Computed values

When CaHOBr (P6_3mc, hexagonal) is calculated with DFT (r2SCAN), the elastic tensor component C13 is 25.74 GPa, the elastic tensor component C33 is 62.62 GPa, the elastic tensor component C44 is 18.03 GPa, the Poisson's ratio (Hill) is 0.292, the longitudinal sound velocity v_l (polycrystalline) is 4.683 km s⁻¹ and the polycrystalline transverse sound velocity is 2.537 km s⁻¹.